crystal & space group & case & theory & remark & result \\
\hline
FeCoPd$_{4}$Ni$_{10}$ & C2/m & - & DFT-HSE06 & - & calculated bandgap 0.00 eV \\
Ba$_{3}$Ca$_{3}$AsP$_{5}$ & R3 & - & DFT-r2SCAN & - & average electron effective mass 0.29 m₀ \\
Rb$_{4}$K$_{2}$Fe$_{2}$O$_{5}$ & Cm & - & rev-vdW-DF2+U & - & maximum local spin moment 3.666 Bohr magnetons \\
HfAgGe$_{2}$ & P4/nmm & - & rev-vdW-DF2 & - & calculated bandgap 0.00 eV \\
Ga$_{4}$NPAs$_{2}$ & P$\bar{4}$m2 & neutral N$_{P}$ center, 32-atom simulation cell, with respect to the elemental phases & DFT-r2SCAN & - & ΔE$_{f}$ 1.03 eV \\
Bi3Sb3O3AsS5 & Cm & close pair & HSE06+D3(BJ) & doubtful: it includes the strain energy of another functional's geometry & pair interaction energy E$_{int}$ (negative values indicate attraction) -0.329 eV \\
TaRhP & Pnma & (010)-oriented surface, 7.5 Å slab & DFT-r2SCAN & - & DOS within ~0.2 eV of E$_{F}$ 0.634 states/eV per atom \\
V$_{2}$CS & R$\bar{3}$m & - & DFT-HSE06 & - & DOS within ~0.2 eV of E$_{F}$ 0.413 states/eV per atom; mean magnitude of the group velocity on the Fermi surface 4.498 10⁵ m/s \\
CrRh$_{2}$Sn & I4/mmm & neutral V$_{Sn}$ center, 32-atom simulation cell, with respect to the elemental phases & DFT-PBEsol & - & ΔE$_{f}$ 3.79 eV \\
CaTi$_{2}$N$_{3}$ & Immm & (010)-oriented surface, 10.3 Å slab & PET-MAD-S 1.6 (machine-learned potential) & - & γ$_{surf}$ 1.27 J/m² \\
SrLa4Se5 & I4/mmm & (110) surface, 6.0 Å film & HSEsol & - & DOS within ~0.2 eV of E$_{F}$ 0.373 states/eV per atom \\
AuPd$_{2}$InSn$_{2}$ & P$\bar{3}$m1 & (11$\bar{2}$0)-oriented surface, 4.6 Å slab & DFT-r2SCAN & - & average nearest-neighbor distance ⟨d$_{NN}$⟩ 2.713 Å; slab thickness between the outermost nuclei 3.243 Å; shortest interatomic distance 2.684 Å \\
TaW$_{2}$Mo$_{4}$ & Cm & - & DFT-HSE06 & doubtful: it includes the strain energy of another functional's geometry & E$_{form}$ -0.09 eV per atom \\
SrZnCl$_{4}$ & I4$_{1}$/a & - & DFT-PBEsol & - & modulus of rigidity (Hill average) 14.59 GPa; Hill-averaged Young's modulus 38.74 GPa; elastic constant C$_{11}$ 60.34 GPa; elastic constant C$_{12}$ 29.99 GPa; elastic constant C$_{13}$ 26.75 GPa; elastic constant C$_{33}$ 51.81 GPa \\
Ta5W4 & I4/mmm & (110) surface, 6.8 Å film & DFT-r2SCAN & - & work function φ 4.86 eV \\
NiSiP$_{2}$ & P3m1 & (11$\bar{2}$0)-oriented surface, 5.2 Å slab & DFT-r2SCAN & - & work function φ 4.99 eV \\
Ta$_{4}$Nb$_{3}$ & R$\bar{3}$m & (0001)-oriented surface, 13.2 Å slab & PET-OMAD-S (machine-learned potential) & - & γ$_{surf}$ 2.65 J/m² \\
K$_{2}$CuCoH$_{6}$ & P$\bar{3}$m1 & (11$\bar{2}$0)-oriented surface, 8.3 Å slab & DFT (LDA) & - & conduction band minimum below the vacuum level 2.83 eV \\
HfZrIrW$_{3}$ & R3m & - & DFT-r2SCAN & doubtful: the cell and its end members may not have kept one structure & enthalpy of mixing ΔH$_{mix}$ from the F$\bar{4}$3m end members HfZrW$_{4}$ and HfZrIr$_{4}$ -11.30 meV per atom \\
HfZrNb2N4 & P3m1 & neutral Nb-on-Zr antisite, 32-atom cell, from the pure elements & r2SCAN+SOC & - & ΔE$_{f}$ 1.12 eV \\
RbHgTlCl$_{6}$ & P312 & (11$\bar{2}$0)-oriented surface, 3.4 Å slab & DFT-PBEsol & - & γ$_{surf}$ 0.10 J/m² \\
Sc5GeTe5 & C2/m & (100) surface, 6.0 Å film & r2SCAN+SOC & - & work function φ 4.09 eV \\
CaInF$_{6}$ & Fm$\bar{3}$m & - & r2SCAN+D3(BJ) & - & E$_{form}$ -2.80 eV per atom \\
LaPd$_{2}$Al$_{4}$Si & P4/nmm & - & r2SCAN+D3(BJ)-ATM & - & DOS within ~0.4 eV of E$_{F}$ 0.330 states/eV per atom \\
Mg$_{6}$In$_{2}$N & Fm$\bar{3}$m & (111)-oriented surface, 15.3 Å slab & DFT-r2SCAN & - & DOS within ~0.2 eV of E$_{F}$ 0.415 states/eV per atom \\
ordered Cd$_{2}$Ge$_{0.5}$Si$_{0.5}$O$_{4}$ & P2/m & neutral Si$_{Cd}$ center (site 1 of 2), 28-atom simulation cell, with respect to the elemental phases & DFT-PBEsol & - & ΔE$_{f}$ -0.20 eV \\
BaYB12 & Fm-3m & La substituting for Ba, 1 in 4 & r2SCAN+SOC & - & substitution energy -0.81 eV \\
MgY$_{2}$Te$_{4}$ & C2/m & (010)-oriented surface, 8.5 Å slab & SCAN+rVV10 & doubtful: it includes the strain energy of another functional's geometry & γ$_{surf}$ 0.59 J/m² \\
AgBiSTe & P4/nmm & (100) surface, 9.4 Å film & DFT-HSE06 & - & conduction band minimum below the vacuum level 4.46 eV \\
Ti$_{5}$WZn$_{2}$ & I4/mmm & (100)-oriented surface, 9.0 Å slab & DFT-r2SCAN & - & DOS within ~0.2 eV of E$_{F}$ 1.393 states/eV per atom \\
YScPt$_{2}$ & Fm$\bar{3}$m & - & PET-OMat-S (machine-learned potential) & without LO-TO splitting & highest-frequency Γ mode without LO–TO splitting 206 cm⁻¹ \\
Sr$_{4}$AuZn$_{3}$ & Pmm2 & Pt$_{Au}$ center, 1 of 4 replaced & DFT-HSE06 & - & DOS within ~0.4 eV of E$_{F}$ 0.641 states/eV per atom \\